Computed values

With r²SCAN-D4/SMD//B3LYP-D4, we obtain for the aqueous cleavage of the Si-O bond of SiF3-OSiH3 (a cluster model of SiO2) by water (helped by NH4⁺) (extra explicit waters: 3, etchant: 1 M, mechanism: associative) (remark: this method missed its lab check) a Gibbs energy of the reactant complex relative to the separated reactants (25 °C) of 25.2 kJ/mol, a Gibbs energy of the first transition state relative to the separated reactants (Si-O forms, 25 °C) of 33.9 kJ/mol, a Gibbs energy of the first intermediate relative to the separated reactants (adduct, 25 °C) of 6.6 kJ/mol, a Gibbs energy of the second transition state relative to the separated reactants (H transfer, 25 °C) of 9.2 kJ/mol, a Gibbs energy of the second intermediate relative to the separated reactants (adduct, 25 °C) of 10.1 kJ/mol and a Gibbs energy of the third transition state relative to the separated reactants (H transfer, 25 °C) of 32.4 kJ/mol.
Calculations on the reaction SiH2OCH(CH2N(CH3)2)(CH3)* → dmap* + SiH2* on Ni-terminated δ-Ni2Si(100) (axes b < a < c) (dmap: 1-dimethylamino-2-propoxide) with rev-vdW-DF2 (remark: a much lower path may exist) yield a O-Si distance in the transition state (breaking bond) of 2.24 Å, a magnitude of the transition state's imaginary frequency (rigid slab) of 116 cm-1, a net Bader charge on the adsorbate in the transition state of -0.31 e and a zero-point correction to the forward barrier of -0.05 eV.
With rev-vdW-DF2, we obtain for oxygen atom transfer from the adsorbed CH(O)CHCHCHCH ring to the W(110) surface to leave adsorbed Cp a O-C distance in the transition state (breaking bond) of 1.74 Å, a magnitude of the transition state's imaginary frequency (rigid slab) of 355 cm-1, a net Bader charge on the adsorbate in the transition state of -1.74 e and a zero-point correction to the forward barrier of -0.06 eV.
With r²SCAN-D4//ωB97X-D3(BJ), we obtain for the gas-phase oxidative addition CoCp(CO) + CH3OH → CoH(CH3O)Cp(CO) (remark: the same calculation in ωB97M-V missed its lab check on activation energies) an activation enthalpy at 298 K (from separated reactants, singlet path) of 34.9 kJ/mol.
With ωB97M-V//ωB97X-D3(BJ), we obtain for the reaction SrO⁻(g) → Sr(g) + O⁻(g) (remark: not checked against measurements) a dissociation energy at 0 K of 3.20 eV.
Calculations on CH3CH(CH3)CH3 adsorbed on Si-terminated tetragonal WSi2(112) with detailed balance with unit sticking on r²SCAN+rVV10//rev-vdW-DF2 (remark: the same calculation in rev-vdW-DF2 missed its lab check on binding energies) yield a log10 of the desorption rate constant in s⁻¹ (200 °C) of 11.5, a log10 of the desorption rate constant in s⁻¹ (300 °C) of 12.1 and a log10 of the desorption rate constant in s⁻¹ (400 °C) of 12.4.
With RPBE, we obtain for Si (Fd-3m, cubic) (stretched along [111] with all other stress components relaxed to a constant 8 GPa hydrostatic pressure, stress and strain in excess of their hydrostatic values) (remark: not checked against measurements) an ideal tensile strength (first peak of the true stress) of 26.4 GPa and an engineering tensile strain at the peak stress of 22.5 %.
With rev-vdW-DF2, we obtain for CO2 adsorbed on Ru(0001) already carrying 11.8 O adatoms per square nanometre (simulation cell of 1.02 nm² in the surface plane) (remark: this method missed its lab check on clean surfaces) an adsorption energy (negative if bound) of -0.21 eV.
With transition-state theory on ωB97M-V//r²SCAN+rVV10, we obtain for the reaction N-H* + HfCp2Cl2 → N-Hf(C5H5)2Cl* + HCl (HfCp2Cl2 = dichlorobis(cyclopentadienyl)hafnium) at a full inhibitor layer of acetic acid (bound by AcOH + NH2* → C2H3O2* + NH3; 4.3 per nm²) on a-Si3N4 surface bearing 4.3 NH2 groups and 4.3 NH groups per nm² (1.16 nm² surface unit cell, gas-phase pressure of 10 Pa) (remark: not checked against measurements; a higher saddle may lie on the way; a spectator ligand has slipped on or left its metal; its edge-sharing tetrahedra may be unusually reactive; one patch of a glass that a learned potential made; the slab has a lower form; with estimated vibrations) a log10 of the rate constant of the reaction from the adsorbed state in s⁻¹ (250 °C) of -25.3.
With DFT-PBEsol, we obtain for the interfacial hydrogen interstitial in coincidence-matched tetragonal MoSi2(110)/3C-SiC(111) with the SiC slab terminated by Si (0.71 nm² of interface per solute atom, surface cell ratio 4:9, relative rotation 0.1°, residual SiC strain -2% / -2.3%) (remark: the same calculation in r2SCAN missed its lab check; an idealized interface, with no sites tried inside the SiC) a Rice-Wang change in the work of separation per solute atom (negative if embrittling) (solute on the MoSi2 fracture surface) of -0.15 eV.
With r²SCAN with semicore states, we obtain for an In atom (bonded to 5 O at 2.09 to 2.19 Å) in amorphous In-Ga-Zn-O (In:Ga:Zn = 1:1:2) (undefected host, quenched structure no. 5) (remark: such values missed their lab check, which had only other elements; a learned potential made the glass) a quadrupole coupling C_Q of ¹¹⁵In of 236 MHz.
Calculations on scandium-doped wurtzite GaN, 33.3% of cation sites, column-ordered along the c direction (Ga32Sc16N48 cell relaxed to zero stress, spatially uniform P reversal passing through the layered hexagonal configuration) with DFT-r2SCAN (remark: not checked against measurements) yield a switching barrier of 223.7 meV per formula unit and an energy of the reversed state relative to the start, with the dopants left in place of -0.1 meV per formula unit.